{"formula": "rock-salt ScSb", "sg": "Fm-3m", "case": "neutral Sc-on-Sb antisite, 32-atom cell", "xc": "PBE", "density of states within about 0.4 eV of the Fermi level [states/eV per atom]": 0.443}
{"formula": "VTiMo2N4", "sg": "P-3m1, #164", "case": "O_N (next to 3 Mo and 3 V), 25% O substitution", "xc": "PBEsol", "density of states within about 0.4 eV of the Fermi level [states/eV per atom]": 0.545}
{"formula": "CGe4Si7", "sg": "Cm, #8", "case": "Ga_Ge (next to 2 Ge and 2 Si), 25% Ga substitution", "xc": "PBEsol", "density of states within about 0.4 eV of the Fermi level [states/eV per atom]": 0.157}
{"formula": "Sn2Ge3Si3", "sg": "P1", "case": "Al substituting for Si (site 4 of 6), 1 in 12", "xc": "PBE", "density of states within about 0.4 eV of the Fermi level [states/eV per atom]": 0.117}
{"formula": "Ta3CN2", "sg": "Pmm2, #25", "case": "Va_Ta⁰ (site 1 of 4), 24 atoms per supercell", "xc": "PBEsol", "density of states within about 0.4 eV of the Fermi level [states/eV per atom]": 0.331}
{"formula": "SnSi3", "sg": "C2", "case": "neutral Sn vacancy, 32-atom cell", "xc": "vdW-DF-C09", "density of states within about 0.4 eV of the Fermi level [states/eV per atom]": 0.202}
{"formula": "WMoC", "sg": "I-4m2, #119", "case": "Va_W⁰, 30 atoms per supercell", "xc": "r2SCAN", "density of states within about 0.4 eV of the Fermi level [states/eV per atom]": 0.452}
{"formula": "Pt3Au", "sg": "Cmmm, #65", "case": "Ag_Pt (next to 2 Au and 10 Pt), 16.7% Ag substitution", "xc": "WC", "density of states within about 0.4 eV of the Fermi level [states/eV per atom]": 0.839}
{"formula": "AlCu", "sg": "P-6m2, #187", "xc": "LAK", "remark": "doubtful", "density of states within about 0.4 eV of the Fermi level [states/eV per atom]": 0.200}
{"formula": "CuGa2SiN4", "sg": "P-6m2, #187", "xc": "PBE+D3", "remark": "doubtful", "density of states within about 0.4 eV of the Fermi level [states/eV per atom]": 0.175}
{"formula": "ordered Ge0.9Sn0.1", "sg": "R3m, #160", "case": "Va_Ge⁰ (site 6 of 9), 30 atoms per supercell", "xc": "PBE", "density of states within about 0.4 eV of the Fermi level [states/eV per atom]": 0.227}
{"formula": "LiHg3", "sg": "P63/mmc, #194", "case": "Va_Li⁰, 24 atoms per supercell", "xc": "r2SCAN+D3(BJ)", "remark": "doubtful", "density of states within about 0.4 eV of the Fermi level [states/eV per atom]": 0.269}
{"formula": "ordered Si1.5Ge0.5C", "sg": "I-4m2, #119", "case": "P_Ge, 1 in every 5 substituted", "xc": "r2SCAN", "density of states within about 0.4 eV of the Fermi level [states/eV per atom]": 0.101}
{"formula": "MnTe", "sg": "P63/mmc", "case": "neutral Te vacancy, 32-atom cell", "xc": "PBEsol", "remark": "not the ground state", "density of states within about 0.4 eV of the Fermi level [states/eV per atom]": 0.897, "spin polarisation near the Fermi level [%]": -30.78, "net spin moment of the cell [μB]": 60.85, "largest spin moment on one atom [μB]": 3.762}
{"formula": "Heusler TiAlRu2", "sg": "Fm-3m", "case": "Mn substituting for Ru, 1 in 16", "xc": "PBEsol", "remark": "doubtful: the average over energy may be far from the value at the Fermi level itself, and can even change the other way", "density of states within about 0.4 eV of the Fermi level [states/eV per atom]": 0.643}
{"formula": "HfSnTe3S", "sg": "Pm, #6", "xc": "LDA", "density of states within about 0.4 eV of the Fermi level [states/eV per atom]": 0.362, "energy of mixing from HfSnS4 and HfSnTe4 in the P2/m structure [meV/atom]": -21.96}
{"formula": "Ti3WSi8", "sg": "C2", "case": "In substituting for Si (next to 2 Si and 4 Ti), 1 in 24", "xc": "PW91", "density of states within about 0.4 eV of the Fermi level [states/eV per atom]": 0.392}
{"formula": "cadmium selenide", "sg": "Fm-3m, #225", "xc": "PBEsol", "remark": "doubtful", "density of states within about 0.4 eV of the Fermi level [states/eV per atom]": 0.183}
{"formula": "LaNi2P2", "sg": "I4/mmm", "xc": "r2SCAN", "density of states within about 0.4 eV of the Fermi level [states/eV per atom]": 0.431}
{"formula": "W2GeSi3", "sg": "Fdd2", "case": "Sn substituting for Si (next to 3 Ge, 2 Si and 5 W), 1 in 12", "xc": "revTPSS", "density of states within about 0.4 eV of the Fermi level [states/eV per atom]": 0.167}
{"formula": "CoCuSi4", "sg": "R-3m", "case": "under +4.5% of biaxial strain in the (0001) plane ({111} on the underlying cubic axes)", "xc": "SCAN", "density of states within about 0.4 eV of the Fermi level [states/eV per atom]": 0.308}
{"formula": "PtNiAl2", "sg": "I4/mmm, #139", "xc": "LDA", "density of states within about 0.4 eV of the Fermi level [states/eV per atom]": 0.405}
{"formula": "half-Heusler MgCuSb", "case": "Hg_Cu, 1 in every 8 substituted", "xc": "LAK", "density of states within about 0.4 eV of the Fermi level [states/eV per atom]": 0.141}
{"formula": "iridium diselenide", "sg": "C2/m, #12", "xc": "r2SCAN", "density of states within about 0.4 eV of the Fermi level [states/eV per atom]": 0.258}